AlZn2LiSe4 (I-4), on the lattice of LiCd2AlSe4 | DFT (PBEsol) | harmonic average of the effective mass of holes over crystal directions: 0.414 m0 | Hill shear modulus: 21.81 GPa | VRH-averaged elastic modulus E: 52.82 GPa | single-crystal elastic constant C11: 50.60 GPa | single-crystal elastic constant C12: 20.35 GPa
BiZrSrSbO8 (Cm) | DD-RSH-CAM | computed electronic band gap: 3.3 eV
PtAgF6 (R-3), +2% uniaxial strain along [1-100] | DFT-LDA | mean density of states in a window of roughly ±0.2 eV centred on EF: 0.954 states/eV per atom
Mo3Ni2O8 (P63mc), +2% uniaxial strain along [0001] | DFT (r2SCAN) (remark: doubtful: a label or description may not fit the structure that was computed) | cell volume per atom: 11 Å³/atom
PtNb2W (Amm2) | PET-MAD-S 1.6 (machine-learned potential) (remark: without LO-TO splitting) | highest Γ-point phonon frequency: 222 cm⁻¹
Mn3BeTe4 (P-4m2) | DFT (PBEsol) (remark: not the ground state) | mean density of states in a window of roughly ±0.2 eV centred on EF: 0.444 states/eV per atom | spin polarization around the Fermi energy: -56.86 % | largest on-site spin moment: 4.223 μB
PtCo2SiO4 (Fmm2) | optB88-vdW | magnetic moment: 0.7 μ_B/atom
Fe6MnGe6 (P6/mmm) | PBEsol+DMFT | maximum dynamically screened moment of a d shell in the paramagnetic state: 3.650 μB | instantaneous d-shell moment (maximum over sites): 3.774 μB
TiSi2-type Al2Ru, -2% biaxial strain in the (001) plane | optB86b-vdW | ΔE vs. the undeformed cell: 13.36 meV/atom | mean in-plane stress (negative in compression): -7.978 GPa
SmHO2 (P21/m) | DFT (r2SCAN) | cell volume per atom: 12 Å³/atom
Ni3NbGe2 (P63/mmc) | DFT-LDA | mean density of states in a window of roughly ±0.4 eV centred on EF: 0.658 states/eV per atom
NiPdNa2H6 (P-3m1) | DFT (PBEsol) | mean density of states in a window of roughly ±0.2 eV centred on EF: 0.133 states/eV per atom | Hill shear modulus: 17.39 GPa | VRH-averaged elastic modulus E: 45.19 GPa | single-crystal elastic constant C11: 48.19 GPa | single-crystal elastic constant C12: 19.54 GPa | single-crystal elastic constant C13: 6.08 GPa
Ag5Se2Cl (C2/m), +2.4% biaxial strain in the (001) plane | DFT (PBEsol) (remark: doubtful: it relaxed to a cell whose proportions differ from the given one's by over 8%) | cell volume per atom: 20 Å³/atom
Sc6SnGeTe4 (C2/m) | HSEsol | mean density of states in a window of roughly ±0.4 eV centred on EF: 0.358 states/eV per atom
Tl2SeCl4Br2 (I4/mmm) | DFT-LDA | E_form: -0.9 eV per atom
Al6Zr3HfSc2 (P1) | DFT (PBEsol) (remark: doubtful: it relaxed to a cell whose proportions differ from the given one's by over 8%) | cell volume per atom: 19 Å³/atom